Calculated properties

When TaNbTiVO8 (space group No. 8) is calculated with DFT-LDA, the mass per unit volume is 5.621 g cm⁻³, the average distance from each atom to its closest neighbor is 1.878 Å, the a-axis lattice constant is 12.28 Å, the b is 3.857 Å, the c-axis length is 6.544 Å and the interaxial angle β in the conventional cell is 107.3 deg.

When Ta5NbHgSn (space group No. 25) is calculated with GGA-PBE, the mass per unit volume is 14.59 g cm⁻³, the average distance from each atom to its closest neighbor is 2.720 Å, the a-axis lattice constant is 5.325 Å, the b is 5.331 Å, the c-axis length is 5.280 Å and the average distance d_avg from Nb to the 14 nearest atoms is 3.092 Å.

We ran GGA-PBEsol on h-scandium nitride (space group No. 194) and found that its mass per unit volume is 3.725 g cm⁻³, its average distance from each atom to its closest neighbor is 2.131 Å and its average distance d_avg from Sc to the 4 nearest atoms is 2.155 Å. Experimentally, ScN (Fm-3m) has a density of 4.298 g/cm³ (X-ray).

We ran GGA-PBEsol on Eu4SeS3 (space group No. 221) and found that its mass per unit volume is 6.729 g cm⁻³, its average distance from each atom to its closest neighbor is 2.891 Å, its a-axis lattice constant is 5.781 Å, its average distance d_avg from S to the 6 nearest atoms is 2.891 Å and its average distance d_avg from Se to the 6 nearest atoms is 2.891 Å.

We ran GGA-PBEsol on InGaTe5 (space group No. 82) and found that its mass per unit volume is 6.157 g cm⁻³, its average distance from each atom to its closest neighbor is 2.736 Å, its a-axis lattice constant is 7.925 Å, its c-axis length is 7.064 Å, its average distance d_avg from Ga to the 4 nearest atoms is 2.664 Å and its average distance d_avg from In to the 4 nearest atoms is 2.813 Å.

When IrRh2Co9 (space group No. 189) is calculated with GGA-PBE, the mass per unit volume is 10.72 g cm⁻³, the average distance from each atom to its closest neighbor is 2.500 Å, the a-axis lattice constant is 4.502 Å, the c-axis length is 8.192 Å, the average distance d_avg from Ir to the 12 nearest atoms is 2.604 Å and the average distance d_avg from Rh to the 12 nearest atoms is 2.605 Å.

We ran r2SCAN meta-GGA on MoAlSi (space group No. 153) and found that its mass per unit volume is 5.900 g cm⁻³, its average distance from each atom to its closest neighbor is 2.576 Å, its a-axis lattice constant is 4.730 Å, its c-axis length is 6.580 Å and its average distance d_avg from Si to the 10 nearest atoms is 2.670 Å.

We ran GGA-PBEsol on LiSbSeS (space group No. 9) and found that its mass per unit volume is 4.660 g cm⁻³, its average distance from each atom to its closest neighbor is 2.608 Å, its a-axis lattice constant is 7.829 Å, its b is 7.816 Å, its c-axis length is 6.814 Å and its interaxial angle β in the conventional cell is 125.0 deg.

When Zn4Zr2SiGeN8 (space group No. 1) is calculated with r2SCAN meta-GGA, the mass per unit volume is 5.581 g cm⁻³, the average distance from each atom to its closest neighbor is 1.893 Å, the a-axis lattice constant is 5.247 Å, the b is 5.715 Å, the c-axis length is 6.516 Å and the average distance d_avg from Zr to the 4 nearest atoms is 2.076 Å.

When Bi3As5 (space group No. 160) is calculated with GGA-PBEsol, the mass per unit volume is 7.929 g cm⁻³, the average distance from each atom to its closest neighbor is 2.670 Å, the a-axis lattice constant is 8.201 Å, the c-axis length is 10.80 Å, the average distance d_avg from Bi to the 6 nearest atoms is 2.994 Å and the average distance d_avg from As to the 6 nearest atoms is 2.993 Å.

When Na2NiCl4 (space group No. 55) is calculated with GGA-PBE, the mass per unit volume is 2.684 g cm⁻³, the average distance from each atom to its closest neighbor is 2.523 Å, the a-axis lattice constant is 6.889 Å, the b is 11.83 Å, the c-axis length is 3.741 Å and the average distance d_avg from Ni to the 6 nearest atoms is 2.450 Å.

When Sc3In2GaN6 (space group No. 12) is calculated with GGA-PBE, the mass per unit volume is 6.087 g cm⁻³, the average distance from each atom to its closest neighbor is 2.224 Å, the a-axis lattice constant is 10.22 Å, the b is 4.544 Å, the c-axis length is 6.442 Å and the interaxial angle β in the conventional cell is 109.0 deg.

When SiGe5N8 (space group No. 6) is calculated with GGA-PBEsol, the mass per unit volume is 4.954 g cm⁻³, the average distance from each atom to its closest neighbor is 1.807 Å, the a-axis lattice constant is 7.974 Å, the b is 3.054 Å, the c-axis length is 7.989 Å and the interaxial angle β in the conventional cell is 119.9 deg.

When Sc2AlN3 (space group No. 11) is calculated with GGA-PBEsol, the mass per unit volume is 4.297 g cm⁻³, the average distance from each atom to its closest neighbor is 2.134 Å, the a-axis lattice constant is 5.320 Å, the b is 3.071 Å, the c-axis length is 7.518 Å and the interaxial angle β in the conventional cell is 90.58 deg.

When zircon-type ScAsO4 (space group I41/amd) is calculated with r2SCAN meta-GGA, the mass per unit volume is 4.371 g cm⁻³, the average distance from each atom to its closest neighbor is 1.769 Å, the a-axis lattice constant is 6.744 Å, the c-axis length is 6.144 Å and the average distance d_avg from As to the 4 nearest atoms is 1.693 Å. When it is measured, a = 6.72, c = 6.112 Å (zircon type).

When Sc2Ge2S5 (space group No. 164) is calculated with rVV10, the mass per unit volume is 3.410 g cm⁻³, the average distance from each atom to its closest neighbor is 2.629 Å, the a-axis lattice constant is 3.810 Å, the c-axis length is 15.32 Å and the average distance d_avg from S to the 3 nearest atoms is 2.643 Å.

When Cu4BiAs2PS4 (space group No. 6) is calculated with GGA-PBEsol, the mass per unit volume is 5.475 g cm⁻³, the average distance from each atom to its closest neighbor is 2.264 Å, the a-axis lattice constant is 5.297 Å, the b is 3.838 Å, the c-axis length is 11.52 Å and the interaxial angle β in the conventional cell is 90.24 deg.

We ran r2SCAN meta-GGA on NaLi3I4 (space group No. 221) and found that its mass per unit volume is 3.950 g cm⁻³, its average distance from each atom to its closest neighbor is 3.072 Å, its a-axis lattice constant is 6.143 Å, its average distance d_avg from Na to the 6 nearest atoms is 3.072 Å and its average distance d_avg from Li to the 6 nearest atoms is 3.072 Å.

We ran DFT-LDA on MgSn2O5 (space group No. 63) and found that its mass per unit volume is 5.569 g cm⁻³, its average distance from each atom to its closest neighbor is 2.003 Å, its a-axis lattice constant is 3.917 Å, its b is 10.28 Å, its c-axis length is 10.12 Å and its average distance d_avg from Sn to the 6 nearest atoms is 2.068 Å.

When YSc2InAlN5 (space group No. 44) is calculated with r2SCAN meta-GGA, the mass per unit volume is 5.505 g cm⁻³, the average distance from each atom to its closest neighbor is 2.203 Å, the a-axis lattice constant is 3.180 Å, the b is 4.615 Å, the c-axis length is 16.06 Å and the average distance d_avg from Sc to the 6 nearest atoms is 2.253 Å.

We ran GGA-PBEsol on La2Pt3AuSnSi3 (space group P1) and found that its mass per unit volume is 10.67 g cm⁻³, its average distance from each atom to its closest neighbor is 2.591 Å, its a-axis lattice constant is 5.921 Å, its b is 5.924 Å, its c-axis length is 6.245 Å and its average distance d_avg from Si to the 4 nearest atoms is 2.461 Å.

When Co4HfZrSi4 (space group No. 65) is calculated with GGA-PBEsol, the mass per unit volume is 7.856 g cm⁻³, the average distance from each atom to its closest neighbor is 2.346 Å, the a-axis lattice constant is 5.228 Å, the b is 9.558 Å, the c-axis length is 5.227 Å and the average distance d_avg from Hf to the 16 nearest atoms is 2.941 Å.

When Ti2SO3 (space group Amm2) is calculated with GGA-PBEsol, the mass per unit volume is 4.021 g cm⁻³, the average distance from each atom to its closest neighbor is 2.022 Å, the a-axis lattice constant is 3.013 Å, the b is 6.456 Å, the c-axis length is 7.466 Å and the average distance d_avg from O to the 3 nearest atoms is 1.975 Å.

We ran rev-vdW-DF2 on WMo3Te2S6 (space group No. 6) and found that its mass per unit volume is 6.403 g cm⁻³, its average distance from each atom to its closest neighbor is 2.461 Å, its a-axis lattice constant is 5.603 Å, its b is 3.261 Å, its c-axis length is 13.05 Å and its interaxial angle β in the conventional cell is 90.09 deg.